DFT results

Compound	Space group	System	Method	Remark	Result
bare RuAl(110) surface	-	reacted SiMe3(OMe) (split into C3H9OSi (on Al and Ru) and CH3 (on Al and Ru)), at a coverage of 1.00/nm²	r2SCAN on r2SCAN+rVV10 geometries	other products may be lower	Φ (with adsorbate) 3.86 eV
baddeleyite (zirconium dioxide)	-	F-Ge pair ($\mathrm{F_{i}}$–$\mathrm{Ge_{Zr}}$), charge -3, atom: Ge with 3 O at 1.94 to 2.03 Å, part of the defect	DFT-r2SCAN	-	net Bader charge on Ge in the ground state 1.41 e
the reaction CHCHC* → CHC* + CH* on Rh(111) precovered with 4.0 I per nm²	-	1.01 nm² cell	optB88-vdW//rev-vdW-DF2	the same calculation in rev-vdW-DF2 missed its lab check on clean surfaces' barriers	activation energy from the adsorbed reactant 1.25 eV; reverse E$_a$ relative to isolated adsorbed products 0.91 eV; E$_{TS}$(covered) − E$_{TS}$(clean), both relative to the gas phase 0.65 eV
the aqueous equilibrium [Co(OH)2(H2O)4]⁺ ⇌ [Co(OH)3(H2O)3] + H⁺	-	-	DLPNO-CCSD(T)/CBS//B3LYP-D4 plus ωB97M-V/SMD solvation with no outer waters and a literature proton hydration energy	the same calculation in ωB97M-V/SMD missed its lab check; the method's mean absolute error on like measurements is 4.4 log units; a large T1 diagnostic	acidity constant pK_a at 25 °C 6.5
amorphous 2:2:1 indium-gallium-zinc oxide	-	Zn atom (bonded to 4 O; 3.05 Å from the defect) at interstitial H (charge -1; as H on metal; nearest metals Ga at 1.6 Å, Ga at 2.4 Å, Zn at 2.5 Å, Zn at 3.0 Å and In at 3.5 Å)	DFT-r2SCAN	not checked against measurements; a learned potential made the glass; usually not the lowest form at this charge; includes a lasting rearrangement of the glass; without the cell's charged background, about 0.2 eV higher per unit of positive charge; with the core hole its sign may differ	initial-state Zn 1s binding energy relative to the average for zinc in the defect-free film -0.25 eV; initial-state contribution to the Zn 1s binding energy shift, referenced to the same atom with no defect present -0.05 eV
amorphous 2:1:3 indium-gallium-zinc oxide	-	O atom (neighbours Ga at 2.01 Å (which has 4 O), Ga at 2.01 Å (4 O), Zn at 2.06 Å (4 O), Zn at 2.14 Å (4 O); 2.21 Å from the defect) at an O vacancy (charge +2; the missing O was bonded to 1 In, 1 Ga and 2 Zn; nearest metals Zn at 2.1 Å, Zn at 2.2 Å, In at 2.4 Å, Ga at 2.5 Å and In at 3.0 Å)	HSE06 on r2SCAN geometries	such values missed their lab check; a learned potential made the glass	¹⁷O quadrupole coupling C_Q (eQV_zz/h) 2.29 MHz; electric field gradient asymmetry parameter 0.71
H* on Si-terminated TaSi$_2$(10$\bar{1}$2)	-	H areal density 1.0 nm⁻², minimum-energy site	BEEF-vdW on rescaled rev-vdW-DF2 geometries	the same calculation in rev-vdW-DF2 missed its lab check on pure metals	energy change per hydrogen atom adsorbed from H$_2$ gas (negative if energy is released) -0.22 eV
InGaZnO$_4$ (amorphous, quench rate = 3 K/ps)	-	Zn atom (bonded to 4 O; 3.64 Å from the defect) at an O vacancy (charge 0; the missing O was bonded to 2 Ga and 1 Zn; nearest metals Zn at 1.4 Å, Ga at 1.6 Å, Ga at 2.6 Å, Ga at 3.2 Å and Zn at 3.5 Å)	HSE06 on r2SCAN geometries	such values missed their lab check; a learned potential made the glass	electric quadrupole interaction constant C_Q(⁶⁷Zn) -19.3 MHz
gas-phase ion-pair formation e⁻ + Zn(nPr) → Zn⁺ + nPr⁻ + e⁻	-	-	CCSD(T)//ωB97X-D3(BJ)	not checked against measurements	thermodynamic threshold (T = 0 K) 9.98 eV
TiAl (titanium aluminide)	#123	indices refer to the four-atom unit cell	PBEsol on rescaled r2SCAN geometries	not checked against measurements	bulk ballistic G/A along [11$\bar{2}$] (T = 300 K) 0.840 ×10¹⁵ S/m²
amorphous oxide of In and Zn in the atomic ratio 1:2	-	O atom (bonded to 1 In and 3 Zn; 3.15 Å from the defect) at an O vacancy holding one H (charge -1; as H on metal; the missing O was bonded to 1 In and 3 Zn; nearest metals In at 1.9 Å, Zn at 1.9 Å, Zn at 2.3 Å, Zn at 2.4 Å and Zn at 3.6 Å)	DFT-r2SCAN	not checked against measurements; a learned potential made the glass; it may ionize in a larger cell; metals trap two of the electrons, and in HSE06 such forms are almost never as stable as charge +1; without the cell's charged background, about 0.2 eV higher per unit of positive charge; with the core hole its sign may differ	initial-state O 1s binding energy relative to the average for oxygen in the defect-free film -0.20 eV; initial-state contribution to the O 1s binding energy shift, referenced to the same atom with no defect present 0.17 eV
α-gallium(III) nitride	-	vacancy-Al pair ($\mathrm{V_{Ga}}$–$\mathrm{Al_{Ga}}$), charge -3, atom: N with 1 Al at 1.79 Å and 2 Ga at 1.85 Å, 1.8 Å from the defect	PBEsol ΔSCF on r2SCAN geometries	such values missed their lab check	N 1s core-level shift relative to the perfect crystal -2.68 eV